Computed values

Calculations on gaseous GaH2(OEt) (name: ethoxodihydridogallium) with binary-encounter-Bethe (BEB) theory on G0W0 levels//ωB97X-D3(BJ) (remark: not checked against measurements) yield a total ionization cross section at an incident electron energy of 12 eV of 0.298 Å², a total ionization cross section at an incident electron energy of 15 eV of 1.39 Å², a total ionization cross section at an incident electron energy of 20 eV of 3.90 Å², a total ionization cross section at an incident electron energy of 30 eV of 7.53 Å², a total ionization cross section at an incident electron energy of 50 eV of 10.7 Å² and a total ionization cross section at an incident electron energy of 70 eV of 11.5 Å².